Calculated properties

| Compound | Symmetry | System | Method | Result |
|---|---|---|---|---|
| orthorhombic TiMoGe$_2$Si$_2$ (110) | F222, #22 | film 6.3 angstroms in thickness | DFT (r2SCAN) | work function 4.31 eV |
| orthorhombic tellurium dioxide (010) | P2$_1$2$_1$2$_1$, #19 | film 9.9 angstroms in thickness | DFT (PBE) | ionization potential 5.03 eV |